First-principles data

Formula	System	Theory	Remark	¹⁷O quadrupolar coupling constant C_Q [MHz]
non-crystalline In-Ga oxide of metal composition In:Ga = 1:2	O atom (bonded to 1 In and 2 Ga; 3.49 Å from the defect) at an O vacancy holding one H (charge -1; as H on metal; the missing O was bonded to 1 In and 2 Ga; nearest metals Ga at 1.6 Å, In at 1.7 Å, Ga at 2.1 Å, Ga at 3.2 Å and Ga at 3.8 Å)	LAK on r2SCAN geometries	such values missed their lab check; a learned potential made the glass; metals trap two of the electrons, and in HSE06 such forms are almost never as stable as charge +1	4.83
amorphous In-Ga-Zn-O (In:Ga:Zn = 1:3:6)	O atom (bonded to 2 Ga and 2 Zn; to 1 Ga and 3 Zn without the defect; 3.92 Å from the defect) at an O vacancy (charge +2; the missing O was bonded to 1 Ga and 3 Zn; nearest metals Zn at 2.0 Å, Zn at 2.0 Å, Ga at 2.2 Å, Zn at 2.8 Å and Ga at 3.0 Å)	LAK on r2SCAN geometries	such values missed their lab check; a learned potential made the glass; includes a lasting rearrangement of the glass	1.87